First-principles data

With r2SCAN+D3(BJ), we obtain for Ga3Cu3S3Te2Se (P31m, #157) a density of 5.093 g cm⁻³, an avg. NN distance r_NN of 2.348 Å, an a-axis length of 6.327 Å, a length of lattice vector c of 7.807 Å and a mean bond length between the Cu site and its 4 nearest neighbours of 2.426 Å.
With r²SCAN, we obtain for Cs2Ag3H5 (C2/m) a harmonic mean of the directional hole effective masses of 1.256 m_0.
Calculations on Si6Ge5C (P31m, #157) with r²SCAN yield an ω_max(Γ) of the simulation cell of 671.0 1/cm and a formation energy referenced to the P63mc phases of SiC and SiGe of 120.5 meV atom⁻¹.
Calculations on In2Ga2STe3 (P3m1) (-3% biaxial strain in the (0001) plane) with rVV10 yield a volume per atom of 31 Å3/atom.
Experimentally, TiO2 (I41/amd) has a static permittivity of 31 (anatase, average over directions). Calculations on anatase (TiO2) with r2SCAN+D3(BJ)-ATM (remark: doubtful: the differences between the cells may be largely numerical noise or rounding) yield a static dielectric constant κ of 45.
Calculations on K2YBiS4 (P2/m) (+2.25% uniaxial strain along [100], other dimensions held) with HSE06 yield a calculated minimum vertical band gap of 2.981 eV, an E(ε) − E(0) of 3.766 meV atom⁻¹ and an axial stress under uniaxial loading (tensile positive) of 1.987 GPa.
Calculations on CdZnGe2Bi4 (I-4, #82) (ε_biax = -4.5% in the (001) plane) with r²SCAN yield a volume per atom of 32 Å3/atom.
With PET-MAD-S 1.6+D3(BJ) (machine-learned potential), we obtain for TeS2 (C2, #5) (remark: doubtful: it relaxed to a cell whose proportions differ from the given one's by over 8%; without LO-TO splitting) a maximum zone-center phonon frequency (no LO-TO splitting) of 417 1/cm.